| Crystal | Space group | Case | Theory | Result |
|---|---|---|---|---|
| BaF35Mg9ORb17 | I4mm | - | HSE06 hybrid DFT | theoretical band gap 5.1 eV |
| B2MgN2 | R-3m | - | r2SCAN meta-GGA | density 3.40 g/cm³; energy above competing phases 409 meV/atom; cohesive energy 5.43 eV/atom |
| NiP2 | Pnnm | (101) surface, slab: large | the study of adsorption in HSE06 (starting from r2SCAN's structures) | adsorption energy of COOH by HSE06 -0.43 eV; adsorption energy of HCOO by HSE06 -0.63 eV; adsorption energy of COOH less that of HCOO by HSE06 0.20 eV |
| Ba3BiO5 | P21/c | - | r2SCAN+rVV10 | formation energy -2.4 eV per atom |
| orthorhombic MgGeN2 | Pna21 | interstitial F | r2SCAN, against HSE06's band edges | defect's deepest level, from the nearer band edge 1.41 eV; defect's acceptor level, above the valence-band top 1.41 eV |
| AsCaCs | P4/nmm | - | r2SCAN meta-GGA | net magnetic moment 0.0 μB per atom |
| BeCuO2(102) surface | P42/mmc | - | r2SCAN+U | surface energy 1.4 J/m² |
| C18InSi17Ta36(10-11) surface | P-6m2 | - | r2SCAN meta-GGA | surface energy 2.3 J/m² |